Simulation summary

r2SCAN run on AlGa3P4 [P-43m], Sn substituting for Ga, 1 in 12 finished: calculated widest gap near the Fermi level = 1.716 eV, calculated gap between filled and empty levels = 0.000 eV